Computed values

compound, space group, case, method, remark, result
triclinic NbCuO3F, "P-1, #2", temperature: 300, DFT-HSE06, without scattering by spins, "highest principal lattice thermal conductivity at 300 K from the Peierls–Boltzmann equation with the HSE06 hybrid functional 7.30 W/m·K; isotropic average of κl at 300 K in the absence of isotopic disorder (HSE06 Boltzmann transport calculation) 5.48 W/m·K; a-axis lattice thermal conductivity at 300 K (BTE, HSE06) 5.08 W/m·K; κL along b at 300 K (BTE, HSE06) 4.61 W/m·K; lattice thermal conductivity along the c axis at 300 K (BTE, HSE06) 5.98 W/m·K"
tetragonal ordered Mg0.5Cd0.5GeP2, "I-4, #82", (103)-oriented surface, DFT-r2SCAN, -, surface energy per unit area 0.84 J m-2
orthorhombic CaN6, "Fddd, #70", -, DFT-r2SCAN, -, Debye-averaged speed of sound 3.72 km/s; highest acoustic velocity v_max over all propagation directions 7.54 km/s; lowest elastic wave velocity along any direction 2.79 km/s; polycrystalline acoustic impedance 13.9 MRayl; Cahill minimum thermal conductivity κ_min at 300 K 1.10 W/m·K
rhombohedral ZrHf3BN3, "R3m, #160", -, DFT-r2SCAN, -, shear modulus G 159 GPa; elastic modulus (E) 391 GPa
TiGeO4, I41md, -, DD-RSH-CAM with spin-orbit coupling, -, "computed DD-RSH-CAM direct–fundamental gap difference Eg,dir − Eg 0.00 eV"
Mg3WN4, Pmn21, -, "r2SCAN with the gap of HSE06, with independent particles", -, largest principal static electronic refractive index n(0) 2.21; Wemple–DiDomenico oscillator energy 7.8 eV
tetragonal Sc4CSb2, "I4/mmm, #139", -, "Meep, on r2SCAN", -, polarization extinction ratio (PER) of the wire grid at 365 nm 29.0 dB; 365 nm transmittance as a wire-grid polarizer 65 %
orthorhombic Gd4O4Se3, "Amm2, #38", -, "r2SCAN, from the elastic constants", -, compressional wave speed in the polycrystal 4.30 km/s; vt (polycrystal) 2.16 km/s; Debye temperature (TD) derived from the elastic tensor 266 K